First-principles data

DD-r²SCAN predicts that Ru on the Hf site in monoclinic HfO2 (space group P21/c) (M_tot = 2 μ_B at q = 0, M_tot = 1 μ_B at q = -1) (remark: the host also self-traps holes; such values missed their lab check) has an E_em for hole capture at q = -1 (vertical, if radiative) of 2.30 eV and a vertical photoionization energy for hole emission from charge state 0 of 4.06 eV.